First-principles data

## Ba2Cu2LaO7Tl (Pmm2)
r²SCAN results
gap slope with pressure: 0.9 meV/GPa
calculated gap slope with log volume: -0.09 eV
calculated least direct gap slope with log volume: -2.12 eV
log moment slope with log volume: 0.12
hydrostatic bulk modulus: 108 GPa

## Cd2Er (P6/mmm)
r²SCAN results
permittivity at 633 nm (ε1): -7.9
permittivity at 633 nm (ε2): 12

## Hg3Sr (P63/mmc)
r²SCAN results
states at the Fermi level per eV per atom of its element (Sr 4d): 0.79
states at the Fermi level per eV per atom of its element (Hg 5d): 0.010

## CGe3Tb5 (P63/mcm)
r²SCAN results
plasma frequency: 1.85 eV
rms Fermi velocity: 1.98 ×10⁵ m/s
resistivity times mean free path: 32.3 ×10⁻¹⁶ Ω m²
lowest plasma frequency: 1.06 eV
highest plasma frequency: 2.84 eV
resistivity times mean free path along best axis: 15.2 ×10⁻¹⁶ Ω m²

## Ba3Ga2O8Y (C2/m)
r²SCAN results
energy above hull: 66 meV/atom
cohesive energy: 5.49 eV/atom
density: 5.57 g/cm³

## P2PtS3Y6 (C2/m)
r²SCAN results
formation energy: -1.99 eV per atom

## CsF6P (R-3m)
r2SCAN shifted to the HSE06 gap results
onset of direct absorption at 1 per μm: 10.80 eV
calculated onset above band gap: 0.89 eV
onset of direct absorption at 10 per μm: 11.25 eV
direct absorption at 589 nm: 0.00 per μm
efficiency of an ideal solar cell 0.5 μm thick by direct absorption: 0.0 %

## CaSrTe2 (P63/mmc)
r2SCAN+rVV10 results
hole mass (in the ab plane): 2.4 m_e
hole mass (along c): 0.17 m_e

## BrMoO4Sc (C2/m)
r2SCAN shifted to the HSE06 gap results
refractive index at long wavelengths: 1.94
electronic permittivity: 3.75
refractive index at 589 nm: 2.00
birefringence at long wavelengths: 0.040
birefringence at 589 nm: 0.044
Abbe number: 21

## BiCuS3Sr (Pnma)
r²SCAN results
quadrupole coupling size (Bi): 285 MHz
highest NQR line (Bi): 47.4 MHz
field gradient Vzz (Cu): 3.88 ×10²¹ V/m²
field gradient's asymmetry (Cu): 0.18
quadrupole coupling size (Cu): 20.6 MHz
highest NQR line (Cu): 10.4 MHz

## Li3MnO6Pt (C2)
r²SCAN results
volume: 9.6 Å³ per atom

## HfSe5Y2 (Pnma)
r²SCAN results
hole mass (along c): 0.46 m_e
hole mass (along b): 0.74 m_e
hole mass (along a): 0.86 m_e

## Rh5Ru (P4/mmm), Ru-99 Moessbauer spectrometry
r²SCAN results
isomer shift against Ru metal (Ru): -0.02 mm/s
quadrupole coupling (Ru): -0.07 mm/s
field gradient Vzz (Ru): -0.94 ×10²¹ V/m²
field gradient's asymmetry (Ru): 0.00

## Al2MgPd5 (Pbam)
r²SCAN results
reflectance (450 nm): 56 %
reflectance (550 nm): 65 %
reflectance (633 nm): 67 %
reflectance (650 nm): 67 %

## CsPa3Rb2S8 (Cm)
r2SCAN+rVV10 results
net spin moment (with spin-orbit coupling): 0.23 μB per formula unit

## CoNi2Zn (Cmmm)
r²SCAN results
absorption of a small sphere in water (400 to 700 nm): 17 μm²/μm³
absorption of a small sphere in water (700 to 1350 nm): 4.1 μm²/μm³